{"formula": "hydroxylated m-HfO2(-111) with terminal and bridging OH coverages of 2.3 and 2.3 nm⁻²", "case": "surface Hf atom (bonded to 6 O, and to F of the adsorbate; 1.6 Å below the adsorbate-free surface's top heavy atom; one of 2 alike) beside intact adsorbed ClF3, coverage 0.76 per nm²", "xc": "r2SCAN ΔSCF on r2SCAN+rVV10 geometries", "remark": "its lab check passed, but had no case like this; partly dissociated, with a bond stretched by over 18%; its calibration, in a metal, may not carry over; at best metastable, as a reacted form is lower; less sure for a transition metal in a compound", "EB(Hf 4f7/2) (adsorbate-free surface E_vac = 0, calibrated to one experimental line) [eV]": 21.56}
{"formula": "β-Si3N4 (0001) surface without adsorbates", "case": "Hf atom (in Cl3Hf; bonded to 3 Cl, and to 3 N of the surface) of the adsorbed product of the step HfCl4 → HfCl3* + Cl*, coverage 0.67 per nm²", "xc": "HSE06 ΔSCF on r2SCAN+rVV10 geometries", "remark": "its lab check passed, but had no case like this; the surface is metastable, as it has a lower form; its calibration, in a metal, may not carry over; the product may have lower forms; less sure, as electrons probably drifted into a level that the hole pulls down; less sure for a transition metal in a compound", "EB(Hf 4f7/2) (adsorbate-free surface E_vac = 0, calibrated to one experimental line) [eV]": 22.90}
{"formula": "α-cristobalite SiO2(101) surface with 4.9 single silanol groups per nm²", "case": "Hf atom (in C8H21HfN2O; bonded to O and 2 N, and to 2 O of the surface) of the adsorbed product of the step O-Hf(NEt2)3* + H2O → O-Hf(NEt2)2(OH)* + HNEt2 (earlier: Hf(NEt2)4 binds at O-H and loses NEt2 as HNEt2), coverage 0.61 per nm²", "xc": "r2SCAN ΔSCF on r2SCAN+rVV10 geometries", "remark": "its lab check passed, but had no case like this; its calibration, in a metal, may not carry over; the product may have lower forms; less sure for a transition metal in a compound", "EB(Hf 4f7/2) (adsorbate-free surface E_vac = 0, calibrated to one experimental line) [eV]": 21.09}
{"formula": "(0001) face of wurtzite-structure ZnO after hydroxylation, carrying 5.6 OH bridges per nm²", "case": "Hf atom (in Cl3Hf; bonded to 3 Cl, and to 2 O of the surface) of the adsorbed product of the step O-H* + HfCl4 → O-HfCl3* + HCl, coverage 0.92 per nm²", "xc": "HSE06 ΔSCF on r2SCAN+rVV10 geometries", "remark": "its lab check passed, but had no case like this; the slab has an unscreened polarization field; the slab's own field lowers the top's lines by roughly 0.2 eV against the substrate's; its calibration, in a metal, may not carry over; the product may have lower forms; less sure for a transition metal in a compound", "EB(Hf 4f7/2) (adsorbate-free surface E_vac = 0, calibrated to one experimental line) [eV]": 19.30}